Simulation summary

Q: What does rev-vdW-DF2 give for the band of the bend of OH bonded to Si (mixed with the Si-O stretch of OH bonded to Si; motion of the slab's own bonds; the 3rd highest in wavenumber of 3 such; one mode per cell) at the reacting site after the step O-H* + SiPh(OMe)3 → O-SiPh(OMe)2* + MeOH on alpha-cristobalite SiO2 (101) surface carrying 4.9 × 10¹⁴ single silanols/cm² (1.6 nm² surface cell) (remark: such values missed their lab check in r2SCAN+rVV10; the product may have lower forms)?
A: The harmonic wavenumber is 872 cm-1.

Task: estimate the r2SCAN+rVV10 result for the band of the rock of NH2 bonded to Si (3 modes per cell) at the reacting site before the step N-H* + Mo(NtBu)2(NMe2)2 → N-Mo(NtBu)2(NMe2)* + HNMe2 on β-Si3N4(0001) surface terminated with 6.0 NH2 and 6.0 NH per nm² (1.5 nm² surface cell) (remark: such values missed their lab check in r2SCAN+rVV10).
Answer: harmonic wavenumber (intensity-weighted mean) 875 cm-1 and harmonic wavenumber with D in place of H 697 cm-1

Task: estimate the rev-vdW-DF2 result for the band of the antisymmetric N-H stretch of weakly hydrogen-bonded NH2 bonded to two Hf (2 modes per cell) at the reacting site after the step N-H* + HfCl4 → N-HfCl3* + HCl on aminated m-HfO2(001) carrying 3.8 μ2-NH2 and 3.8 μ2-OH per nm² (1.1 nm² surface cell) (remark: such values missed their lab check in r2SCAN+rVV10; the product may have lower forms).
Answer: harmonic wavenumber (intensity-weighted mean) 3420 cm-1

Task: estimate the r2SCAN+rVV10 result for the band of the Si-Cl stretch of Cl bonded to Si (one mode per cell) at the reacting site before the step Cl* + H* → HCl(g) (with both atoms from the first of two neighbouring top atoms that aren't dimerised (SiH-Cl and SiH-H); each site atom also has an outer H) on otherwise H-covered Si(001)-2×1 (2.4 nm² cell).
Answer: harmonic wavenumber 533 cm-1 and harmonic wavenumber with D in place of H 525 cm-1

Q: What does PBEsol give for the band of the antisymmetric C-H stretch of CH3 bonded to Al (4 modes per cell) at the reacting site before the step O-H* + O-AlMe2* → (O)2AlMe* + CH4 (earlier: AlMe3 monomer binds at O-H and loses Me as CH4) on amorphous InGaZnO4 surface carrying 6.9 × 10¹⁴ OH/cm² (1.2 nm² surface cell) (remark: such values missed their lab check in r2SCAN+rVV10; one small patch, and a learned potential made the glass)?
A: The harmonic wavenumber (intensity-weighted mean) is 3004 cm-1.